[HSE06] interstitial H near the interface between nitrided SiO2 and the polar faces of 4H-SiC, 1.2 Å into the amorphous SiO2 from interface 2, the C face, (000-1), of 4H-SiC against nitrided SiO2, bonded to 1 N at charge +1, bonded to 1 O at charge -1 (remark: one site in one model; a metastable level; the H stays a proton, with its electrons on the stack's own atoms; its depth differs with its charge; this method missed its lab check): E_t − E_v (+1/0), 4H-SiC = 2.40 eV, +1/0 charge-transition level with respect to the 4H-SiC CBM, positive below it = 0.73 eV, (+1/0) charge transition level above the VBM of amorphous SiO2 = 4.68 eV, E_c − E(+1/0), amorphous SiO2 = 2.79 eV